DFT results

Formula & Space group & Theory & Remark & E$_f$ [eV atom⁻¹] \\
\hline
NaAgC$_2$ & P4/mmm & PBEsol+D3(BJ) & doubtful: it includes the strain energy of another functional's geometry & 0.6 \\
Cu$_3$NiTe$_2$Se$_2$ & Cmm2 & r²SCAN & - & -0.1 \\
Tl$_2$SeI$_4$ & I4/mmm & r²SCAN & - & -0.5 \\
double perovskite Cs$_2$AgAuCl$_6$ & I4/mmm & SevenNet-l3i5+D3(BJ) (machine-learned potential) & - & -1.2 \\